Computed values

calcite (CaCO3) / HSE / net magnetic moment: 0.0 μB/atom